Calculated properties

| Crystal | System | Theory | Remark | Result |
|---|---|---|---|---|
| surface reaction CH3NHCH2* → CH3NHCH* + H* on the Si-terminated MnP-type RhSi(011) surface (axes b < a < c) | - | harmonic transition-state theory on rev-vdW-DF2 | this method missed its lab check on barriers | log10 of the forward rate constant in s⁻¹ (200 °C) 7.5; log10 of the forward rate constant in s⁻¹ (300 °C) 8.6; log10 of the forward rate constant in s⁻¹ (400 °C) 9.4; log10 of the backward rate constant in s⁻¹ (300 °C, per site at unit coverages) 9.7 |
| the reaction CH2C(C)C(C)CH2* → 2 CH2CC* on Ru(10-15) | - | harmonic transition-state theory on r2SCAN+rVV10//rev-vdW-DF2 | the same calculation in rev-vdW-DF2 missed its lab check on barriers | log10 of the forward rate constant in s⁻¹ (200 °C) 3.3; log10 of the forward rate constant in s⁻¹ (300 °C) 5.1; log10 of the forward rate constant in s⁻¹ (400 °C) 6.4; log10 of the backward rate constant in s⁻¹ (300 °C, per site at unit coverages) -0.8 |
| reaction AlH(EtCp)* → AlH* + (EtCp)* on Al/Ni-terminated NiAl(110) | - | harmonic transition-state theory on rev-vdW-DF2 | this method missed its lab check on barriers | log10 of the forward rate constant in s⁻¹ (200 °C) -2.7; log10 of the forward rate constant in s⁻¹ (300 °C) 0.1; log10 of the forward rate constant in s⁻¹ (400 °C) 2.0; log10 of the backward rate constant in s⁻¹ (300 °C, per site at unit coverages) 3.1 |
| dissociation of adsorbed CH3CH(CH3)O into adsorbed CH3C(CH3)O and H on Cu(111) | - | harmonic transition-state theory on r2SCAN+rVV10//rev-vdW-DF2 | the same calculation in rev-vdW-DF2 missed its lab check on barriers | log10 of the forward rate constant in s⁻¹ (200 °C) 2.7; log10 of the forward rate constant in s⁻¹ (300 °C) 4.6; log10 of the forward rate constant in s⁻¹ (400 °C) 6.0; log10 of the backward rate constant in s⁻¹ (300 °C, per site at unit coverages) 7.4 |
| reaction SiHCl2* → SiHCl* + Cl* on Ru/Si-terminated CsCl-type RuSi(110) | - | harmonic transition-state theory on optB88-vdW//rev-vdW-DF2 | the same calculation in rev-vdW-DF2 missed its lab check on barriers | log10 of the forward rate constant in s⁻¹ (200 °C) 4.6; log10 of the forward rate constant in s⁻¹ (300 °C) 6.1; log10 of the forward rate constant in s⁻¹ (400 °C) 7.1; log10 of the backward rate constant in s⁻¹ (300 °C, per site at unit coverages) 10.2 |
| the reaction CH2OH* → CHOH* + H* on Al/Ir-terminated IrAl(110) | - | harmonic transition-state theory on rev-vdW-DF2 | this method missed its lab check on barriers | log10 of the forward rate constant in s⁻¹ (200 °C) 7.5; log10 of the forward rate constant in s⁻¹ (300 °C) 8.4; log10 of the forward rate constant in s⁻¹ (400 °C) 9.0; log10 of the backward rate constant in s⁻¹ (300 °C, per site at unit coverages) 4.1 |
| elementary step SiHF2* + * → SiF2* + H* on Mo3Si(110) with Si termination | - | harmonic transition-state theory on rev-vdW-DF2 | this method missed its lab check on barriers | log10 of the forward rate constant in s⁻¹ (200 °C) 9.2; log10 of the forward rate constant in s⁻¹ (300 °C) 9.9; log10 of the forward rate constant in s⁻¹ (400 °C) 10.4; log10 of the backward rate constant in s⁻¹ (300 °C, per site at unit coverages) 12.3 |
| elementary step CH2OH* → CH2* + OH* over the Si termination of C49-TiSi2(021) indexed with a < c < b | - | harmonic transition-state theory on r2SCAN+rVV10//rev-vdW-DF2 | the same calculation in rev-vdW-DF2 missed its lab check on barriers; the surface itself rearranges | log10 of the forward rate constant in s⁻¹ (200 °C) 3.9; log10 of the forward rate constant in s⁻¹ (300 °C) 5.5; log10 of the forward rate constant in s⁻¹ (400 °C) 6.7; log10 of the backward rate constant in s⁻¹ (300 °C, per site at unit coverages) -7.1 |
| reaction Mo(CH3NCH2)* → Mo* + CH3NCH2* on Si-terminated hexagonal MoSi2(10-11) | - | harmonic transition-state theory on optB88-vdW//rev-vdW-DF2 | the same calculation in rev-vdW-DF2 missed its lab check on barriers; the surface itself rearranges | log10 of the forward rate constant in s⁻¹ (200 °C) 2.1; log10 of the forward rate constant in s⁻¹ (300 °C) 3.9; log10 of the forward rate constant in s⁻¹ (400 °C) 5.1; log10 of the backward rate constant in s⁻¹ (300 °C, per site at unit coverages) 5.1 |
| ALD surface step MoCl4* + Si* → MoCl3* + SiCl* on Mo(110) with 10.7 nm⁻² of preadsorbed Si | A = 1.12 nm² | harmonic transition-state theory on r2SCAN+rVV10//rev-vdW-DF2 | the same calculation in rev-vdW-DF2 missed its lab check on clean surfaces' barriers; an adsorbed state may be short-lived; the saddle has no imaginary mode on a rigid slab; the surface itself rearranges; a lower minimum lies just before the saddle; may be too fast, as any rise to the separated fragments isn't counted | log10 of the forward rate constant in s⁻¹ (200 °C, per site at unit coverages) 8.7; log10 of the forward rate constant in s⁻¹ (300 °C, per site at unit coverages) 9.2; log10 of the forward rate constant in s⁻¹ (400 °C, per site at unit coverages) 9.5 |
| the reaction Al(N(CH3)2)3I* → Al(N(CH3)2)3* + I* on Al-terminated Al3Ta(110) | - | harmonic transition-state theory on rev-vdW-DF2 | this method missed its lab check on barriers | log10 of the forward rate constant in s⁻¹ (200 °C) 7.2; log10 of the forward rate constant in s⁻¹ (300 °C) 8.3; log10 of the forward rate constant in s⁻¹ (400 °C) 9.1; log10 of the backward rate constant in s⁻¹ (300 °C, per site at unit coverages) 1.8 |
| dissociation of adsorbed MoO2(NH)Br into adsorbed MoO2(NH) and Br on Mo/N-terminated β-Mo2N(001) | - | harmonic transition-state theory on RPBE//rev-vdW-DF2 | the program warned about an electronic state | log10 of the forward rate constant in s⁻¹ (200 °C) 11.9; log10 of the forward rate constant in s⁻¹ (300 °C) 12.1; log10 of the forward rate constant in s⁻¹ (400 °C) 12.2; log10 of the backward rate constant in s⁻¹ (300 °C, per site at unit coverages) 10.7 |
| dissociation of adsorbed Al(CH3)2F into adsorbed Al(CH3)2 and F on Rh(211) | - | harmonic transition-state theory on optB88-vdW//rev-vdW-DF2 | the same calculation in rev-vdW-DF2 missed its lab check on barriers; the barrier may be far too high, as the path may not begin at the reactant's lowest pose | log10 of the forward rate constant in s⁻¹ (200 °C) -0.3; log10 of the forward rate constant in s⁻¹ (300 °C) 2.0; log10 of the forward rate constant in s⁻¹ (400 °C) 3.7; log10 of the backward rate constant in s⁻¹ (300 °C, per site at unit coverages) 9.8; log10 of the reaction probability per collision from the gas (300 °C) 0.0 |
| H transfer from adsorbed cyclo[CCCH2CHCHCHCHCH] to the Si-terminated IrSi(011) surface (indexed with b < a < c) to form adsorbed cyclo[CCCHCHCHCHCHCH] | - | harmonic transition-state theory on r2SCAN+rVV10//rev-vdW-DF2 | the same calculation in rev-vdW-DF2 missed its lab check on barriers; the barrier may be far too high, as the path may not begin at the reactant's lowest pose | log10 of the forward rate constant in s⁻¹ (200 °C) -0.6; log10 of the forward rate constant in s⁻¹ (300 °C) 1.9; log10 of the forward rate constant in s⁻¹ (400 °C) 3.7; log10 of the backward rate constant in s⁻¹ (300 °C, per site at unit coverages) 3.5 |
| reaction Ir(MeCp)(chd)* → Ir(cyclo[CH2CHCHCHCHCH])(MeCp)* + H* on Ir(111) precovered with 5.6 NH per nm² | 1.61 nm² cell, chd: 1,3-cyclohexadiene | harmonic transition-state theory on rev-vdW-DF2 | this method missed its lab check on clean surfaces' barriers; the layer has a lower arrangement that the search missed; the search may have missed a lower arrangement of the layer; may be too fast, as any rise to the separated fragments isn't counted | log10 of the forward rate constant in s⁻¹ (200 °C) 1.1; log10 of the forward rate constant in s⁻¹ (300 °C) 3.1; log10 of the forward rate constant in s⁻¹ (400 °C) 4.5; log10 of the reaction probability per collision from the gas (300 °C, if the layer doesn't block it) -6.7 |
| reaction CuCl* + Al* → AlCl* + Cu* on Al-terminated θ-CuAl2(001) precovered with 15.7 Al per nm² | A = 1.46 nm² | harmonic transition-state theory on rev-vdW-DF2 | this method missed its lab check on clean surfaces' barriers; the surface itself rearranges; an adsorbed state may be short-lived; it may split as it lands; the barrier may be too low, as DFT didn't follow the whole path; only an estimate, as no saddle converged | log10 of the forward rate constant in s⁻¹ (200 °C, per site at unit coverages) 9.1; log10 of the forward rate constant in s⁻¹ (300 °C, per site at unit coverages) 9.7; log10 of the forward rate constant in s⁻¹ (400 °C, per site at unit coverages) 10.2 |
| elementary step CH3C(CH3)NCHC* + * → CH3C(CH2)NCHC* + H* on NiSi2(111) with Si termination | - | harmonic transition-state theory on rev-vdW-DF2 | this method missed its lab check on barriers | log10 of the forward rate constant in s⁻¹ (200 °C) 7.3; log10 of the forward rate constant in s⁻¹ (300 °C) 8.1; log10 of the forward rate constant in s⁻¹ (400 °C) 8.7; log10 of the backward rate constant in s⁻¹ (300 °C, per site at unit coverages) 8.4 |
| CCCCC* dissociation into CCC* and C2* on the Co/Si-terminated CoSi(100) surface | - | harmonic transition-state theory on optB88-vdW//rev-vdW-DF2 | the same calculation in rev-vdW-DF2 missed its lab check on barriers | log10 of the forward rate constant in s⁻¹ (200 °C) 1.8; log10 of the forward rate constant in s⁻¹ (300 °C) 3.8; log10 of the forward rate constant in s⁻¹ (400 °C) 5.1; log10 of the backward rate constant in s⁻¹ (300 °C, per site at unit coverages) 3.3 |
| surface reaction AlI2(ads) + CoCl2(ads) → AlClI2(ads) + CoCl(ads) on Al/Co-terminated CoAl(110) | - | harmonic transition-state theory on RPBE//rev-vdW-DF2 | a bond is so stretched that an adsorbate may be little more than its pieces; close to its periodic image, so may depend on the cell's size; only an estimate, as no saddle converged; further bonds break past the saddle | log10 of the forward rate constant in s⁻¹ (200 °C, per site at unit coverages) 13.0; log10 of the forward rate constant in s⁻¹ (300 °C, per site at unit coverages) 13.1; log10 of the forward rate constant in s⁻¹ (400 °C, per site at unit coverages) 13.1 |
| elementary step SiH3CH2CHCH2* + * → SiH2CH2CHCH2* + H* on CoSi2(111) with Si termination | - | harmonic transition-state theory on r2SCAN+rVV10//rev-vdW-DF2 | the same calculation in rev-vdW-DF2 missed its lab check on barriers | log10 of the forward rate constant in s⁻¹ (200 °C) 7.7; log10 of the forward rate constant in s⁻¹ (300 °C) 8.4; log10 of the forward rate constant in s⁻¹ (400 °C) 8.9; log10 of the backward rate constant in s⁻¹ (300 °C, per site at unit coverages) -2.1; log10 of the reaction probability per collision from the gas (300 °C) -1.3 |
| dissociation of adsorbed SiH4 into adsorbed SiH3 and H on W(110) | - | harmonic transition-state theory on optB88-vdW//rev-vdW-DF2 | the same calculation in rev-vdW-DF2 missed its lab check on barriers; it probably has a faster way to split | log10 of the forward rate constant in s⁻¹ (200 °C) 12.8; log10 of the forward rate constant in s⁻¹ (300 °C) 12.9; log10 of the forward rate constant in s⁻¹ (400 °C) 12.9; log10 of the backward rate constant in s⁻¹ (300 °C, per site at unit coverages) 9.8; log10 of the reaction probability per collision from the gas (300 °C) 0.0 |
| elementary step SiCl3N(CH3)2* → N(CH3)2* + SiCl3* on Si-terminated PtSi(011) (b < a < c setting) | - | harmonic transition-state theory on RPBE//rev-vdW-DF2 | the reactant is unbound in this method, so this means little | log10 of the forward rate constant in s⁻¹ (200 °C) 3.9; log10 of the forward rate constant in s⁻¹ (300 °C) 5.4; log10 of the forward rate constant in s⁻¹ (400 °C) 6.4 |
| *Ta(NH3)I3 → *Ta(NH2)(HI)I2 on ε-TaN(10-11) (N-terminated) | - | harmonic transition-state theory on RPBE//rev-vdW-DF2 | only an estimate, as no saddle converged | log10 of the forward rate constant in s⁻¹ (200 °C) -8.8; log10 of the forward rate constant in s⁻¹ (300 °C) -4.8; log10 of the forward rate constant in s⁻¹ (400 °C) -2.0; log10 of the backward rate constant in s⁻¹ (300 °C) 5.3 |
| surface step CH3N(CH)CHCN(CH2)CH3* + O* → CH3N(C)CHCN(CH2)CH3* + OH* on the (0001) face of cobalt | - | harmonic transition-state theory on rev-vdW-DF2 | this method missed its lab check on barriers; close to its periodic image, so may depend on the cell's size | log10 of the forward rate constant in s⁻¹ (200 °C, per site at unit coverages) 1.0; log10 of the forward rate constant in s⁻¹ (300 °C, per site at unit coverages) 3.2; log10 of the forward rate constant in s⁻¹ (400 °C, per site at unit coverages) 4.7; log10 of the backward rate constant in s⁻¹ (300 °C, per site at unit coverages) 2.5 |
| step H2O* + Cl* → HCl* + OH* on RuAl(100) with Al termination | - | harmonic transition-state theory on rev-vdW-DF2 | this method missed its lab check on barriers; a lower minimum lies just before the saddle | log10 of the forward rate constant in s⁻¹ (200 °C, per site at unit coverages) 4.2; log10 of the forward rate constant in s⁻¹ (300 °C, per site at unit coverages) 5.8; log10 of the forward rate constant in s⁻¹ (400 °C, per site at unit coverages) 6.9 |
| C5H6(ad) → C5H5(ad) + H(ad) on Al3Ti(110) (Al-terminated) | - | harmonic transition-state theory on r2SCAN+rVV10//rev-vdW-DF2 | the same calculation in rev-vdW-DF2 missed its lab check on barriers | log10 of the forward rate constant in s⁻¹ (200 °C) 7.7; log10 of the forward rate constant in s⁻¹ (300 °C) 8.8; log10 of the forward rate constant in s⁻¹ (400 °C) 9.6; log10 of the reaction probability per collision from the gas (300 °C) -1.4 |
| CH3CH(ads) → CH3(ads) + CH(ads) on γ-TiAl(110) with Al termination | - | harmonic transition-state theory on optB88-vdW//rev-vdW-DF2 | the same calculation in rev-vdW-DF2 missed its lab check on barriers | log10 of the forward rate constant in s⁻¹ (200 °C) -0.5; log10 of the forward rate constant in s⁻¹ (300 °C) 1.9; log10 of the forward rate constant in s⁻¹ (400 °C) 3.7; log10 of the backward rate constant in s⁻¹ (300 °C, per site at unit coverages) -1.1 |